non-crystalline Si23Ca18.1O48.3N10.6 / r²SCAN+rVV10 (remark: a learned potential made the glass) / density: 2.85 g/cm3
amorphous HfSiO4, Re on Hf's site, mean over sites, Fermi level at the valence band's top, against hcp Re and hcp Hf / DFT-r2SCAN (remark: the same calculation in HSE06 failed its lab check; a learned potential made the glass) / formation energy of the +3 charge state: 3.69 eV / formation energy of the +2 charge state: 4.26 eV / formation energy of the +1 charge state: 5.79 eV / formation energy of the 0 charge state: 7.92 eV / formation energy of the -1 charge state: 11.17 eV
non-crystalline Al-Hf-Ba-O (cation ratio Al:Hf:Ba = 41:35:24) / r²SCAN with HSE06's shift (remark: a learned potential made the glass) / calculated Tauc band gap: 5.692 eV / refractive index n at λ = 633 nm: 1.812
non-crystalline Si29.3La6.9O53.6N10.2 / DFT-r2SCAN (remark: a learned potential made the glass) / static relative permittivity: 8.495
amorphous Sb31Ge7S50Se12 / r²SCAN+rVV10 (remark: a learned potential made the glass; this method failed its lab check; its conductivities tend to be low) / κAF(100 K): 0.144 W m-1 K-1 / κAF(150 K): 0.159 W m-1 K-1 / κAF(200 K): 0.167 W m-1 K-1 / κAF(250 K): 0.171 W m-1 K-1 / κAF(400 K): 0.176 W m-1 K-1 / κAF(500 K): 0.178 W m-1 K-1
non-crystalline Ti-Hf-Y-O (cation ratio Ti:Hf:Y = 44:32:24) / r²SCAN+rVV10 (remark: a learned potential made the glass) / phonon heat capacity Cv(500 K) in the harmonic approximation: 0.492 J/(g K) / phonon heat capacity Cv(600 K) in the harmonic approximation: 0.509 J/(g K)
amorphous Ge32Sb15Te53 / r²SCAN+rVV10 (remark: a learned potential made the glass) / phonon heat capacity Cv(100 K) in the harmonic approximation: 0.185 J/(g K) / phonon heat capacity Cv(150 K) in the harmonic approximation: 0.206 J/(g K) / phonon heat capacity Cv(200 K) in the harmonic approximation: 0.215 J/(g K) / phonon heat capacity Cv(250 K) in the harmonic approximation: 0.220 J/(g K) / phonon heat capacity Cv(300 K) in the harmonic approximation: 0.222 J/(g K) / phonon heat capacity Cv(400 K) in the harmonic approximation: 0.225 J/(g K)
non-crystalline Si-Sr-O (cation ratio Si:Sr = 74:26) / r²SCAN+rVV10 (remark: a learned potential made the glass) / phonon heat capacity Cv(100 K) in the harmonic approximation: 0.254 J/(g K) / phonon heat capacity Cv(150 K) in the harmonic approximation: 0.373 J/(g K) / phonon heat capacity Cv(200 K) in the harmonic approximation: 0.469 J/(g K) / phonon heat capacity Cv(250 K) in the harmonic approximation: 0.548 J/(g K) / phonon heat capacity Cv(300 K) in the harmonic approximation: 0.613 J/(g K) / phonon heat capacity Cv(400 K) in the harmonic approximation: 0.711 J/(g K)